Simulation summary

PET-OMat-S (machine-learned potential) gives a (100)-oriented surface of Pt2FeZr5 [Pbam] (thickness t = 10.7 Å) a specific surface energy of 1.3 J/m2.

optPBE-vdW gives a cadmium-for-bismuth substitution in eulytine (bismuth orthosilicate) (1 in every 8 substituted) (remark: doubtful: the moment doesn't fit the electron count, so bands are partly filled on this k-mesh) a net spin magnetic moment per cell of 0.888 μ_B and a largest on-site spin moment of 0.053 μ_B.

r²SCAN+D4+SOC predicts that a (11-20)-oriented surface of LaOH [R-3m] (thickness t = 4.0 Å) has a specific surface energy of 0.9 J/m2.

DFT (PBEsol) gives a phosphorus-for-indium substitution in delafossite silver indium oxide (1 in every 7 substituted) an energy of substitution of 0.7 eV.